r2SCAN meta-GGA run on In3P2As in No. 25 finished: a-axis lattice constant = 4.223 angstrom, length of lattice vector b = 12.67 angstrom, c-axis lattice parameter = 5.966 angstrom
r2SCAN meta-GGA run on Zr2N2Te in No. 164 finished: electronic density of states near the Fermi level (within about 0.4 eV) = 0.108 states/eV per atom
DFT (PBEsol) run on CaPt2AlGe in P4/nmm finished: electronic density of states near the Fermi level (within about 0.2 eV) = 0.558 states/eV per atom
HSE06 hybrid DFT run on K4ZnSb2 in R-3m, (11-20) surface, 11.9 Å film finished: avg. NN distance rNN = 3.053 angstrom, slab thickness between the outermost nuclei = 8.980 angstrom, smallest interatomic separation = 2.489 angstrom
r2SCAN meta-GGA run on InCr3VTe8 in R3m, neutral Te vacancy (next to 3 Cr), 26-atom cell finished: electronic density of states near the Fermi level (within about 0.4 eV) = 0.316 states/eV per atom, near-EF spin polarization = 86.13 %, total magnetic moment per cell = 21.98 μB, maximum site-projected spin moment = 3.539 μB
MACE-MPA-0 (machine-learned potential) run on Sn3Bi2LaO6Br3 in No. 8 finished: compression modulus = 42 GPa
DFT (PBEsol) run on MgIrP in Pnma, (100) surface, 9.5 Å film finished: electronic density of states near the Fermi level (within about 0.2 eV) = 0.440 states/eV per atom
DFT-LDA run on Pd4Au5 in Immm, (010) surface, 8.5 Å film finished: electronic density of states near the Fermi level (within about 0.2 eV) = 0.874 states/eV per atom
r2SCAN meta-GGA run on Sn3Ge13 in Cm, neutral Ge vacancy (site 7 of 13), 48-atom cell finished: maximum displacement of a host atom from its unrelaxed position = 2.004 angstrom
DSH run on α-cristobalite SiO2, Fe on the Si site (FeSi), 6.25% Fe doping (remark: doubtful) finished: calculated widest band gap in the vicinity of the Fermi level = 5.471 eV; vs measured: undoped SiO2 (phase not stated): band gap 9.0 eV (indirect)
DFT (PBEsol) run on Ba2CaTaO6 in C2/m finished: smallest interatomic separation = 1.985 angstrom
DFT (PBEsol) run on Co6Nb4Ta3 (10-11) in No. 166, 8.4 Å thin film finished: surface energy per unit area = 3.2 J/m2
r2SCAN meta-GGA run on wurtzite-stannite CdCu2SiS4, Ta on the Cu site (TaCu), sublattice concentration 1/8 finished: total magnetic moment per cell = 1.926 μB, maximum site-projected spin moment = 0.761 μB
r2SCAN meta-GGA run on InZn2Sr (11-20) in No. 160, 8.8 Å thin film finished: surface energy per unit area = 0.8 J/m2
optB88-vdW run on Sn2CaS3 in No. 139 finished: hole eff. mass (directional harmonic avg.) = 0.115 m0, Hill-averaged shear modulus GH = 32.84 GPa, Hill Young's modulus EH = 82.54 GPa, second-order elastic constant C11 = 102.0 GPa, second-order elastic constant C12 = 51.14 GPa
BEEF-vdW run on Li3Ba2TaN4 in C2/c, (001) surface, 9.6 Å film finished: calculated minimum direct band gap = 0.985 eV
r²SCAN+SOC run on Pt2PdZn4 in I4/mmm finished: electronic density of states near the Fermi level (within about 0.4 eV) = 0.267 states/eV per atom
BLYP run on AlHf2 (100) in No. 140, 10.1 Å thin film (remark: doubtful: it includes the strain energy of another functional's geometry) finished: surface energy per unit area = 1.7 J/m2
r²SCAN+SOC run on Zr5C4 in No. 166 (remark: doubtful: it includes the strain energy of another functional's geometry) finished: formation energy = -1.0 eV per atom
MACE-MPA-0 (machine-learned potential) run on InAuZr in No. 216 finished: mean atomic volume = 23 Å³/atom
r²SCAN+D3(BJ) run on HfNbTi3C5 in I4mm, neutral C vacancy (next to 6 Ti), 50-atom cell finished: electronic density of states near the Fermi level (within about 0.4 eV) = 0.221 states/eV per atom
HSE06 hybrid DFT run on Sc3Ir2In3 in P-62m, neutral Sc vacancy, 24-atom cell finished: electronic density of states near the Fermi level (within about 0.4 eV) = 0.535 states/eV per atom
optB86b-vdW run on Bi2Pd in Pa-3 finished: electronic density of states near the Fermi level (within about 0.4 eV) = 0.487 states/eV per atom
DFT (PBEsol) run on Ru6YAs4 in No. 187, neutral Y self-interstitial (Y_{i}), supercell size: 33 atoms, reference: pure elements finished: defect formation enthalpy ΔHf = 5.2 eV
r2SCAN meta-GGA run on Rh4CuAl3 in Pmmm, Co substituting for Rh (next to 8 Al and 6 Rh), 1 in 16 finished: electronic density of states near the Fermi level (within about 0.4 eV) = 0.396 states/eV per atom
r²SCAN+D3(BJ) run on TaNaBr6 in No. 12, freestanding sheet, 2-layer (remark: doubtful) finished: electron effective mass m* = 1.67 m0
DFT (PBEsol) run on ScZrRuAg in P4mm, neutral Zr vacancy, 32-atom cell finished: electronic density of states near the Fermi level (within about 0.4 eV) = 0.690 states/eV per atom
r²SCAN-L run on Zr2Si in No. 140, Ru on the Si site (RuSi), sublattice concentration 1/8 finished: electronic density of states near the Fermi level (within about 0.4 eV) = 0.768 states/eV per atom
r2SCAN meta-GGA run on Ni2BeSi in No. 123, neutral Si vacancy (VSi), simulation box of 32 atoms finished: electronic density of states near the Fermi level (within about 0.4 eV) = 0.477 states/eV per atom
DFT (PBEsol) run on MnK2Cl4Br2 in No. 139 (remark: doubtful) finished: hole eff. mass (directional harmonic avg.) = 1.175 m0
rSCAN run on ordered WS1.5Se0.5 in No. 11, freestanding sheet, 1-layer (remark: doubtful) finished: E_vac − E_VBM = 6.0 eV
HSE06 hybrid DFT run on Bi2TiZr6 in No. 189 finished: formation energy = -0.3 eV per atom